Crystal  Space group  Case  Theory  Result
NaBa4CuC2O10  I-42m  12 GPa  DD-RSH-CAM  calculated band-gap energy 5.36 eV
CdSnS2  C2/m  +2.4% (001) biaxial strain  CHGNet 0.3.0 (machine-learned potential)  volume 23.0 Å³ per atom